Simulation summary

Within the Bethe-Salpeter equation for an X-ray absorption spectrum (on r2SCAN's bands), Si2(CN2)N2 in Cc, No. 9 is found to have a Bethe–Salpeter C 1s photoabsorption cross section at the lowest-energy peak of 13.6 Mb.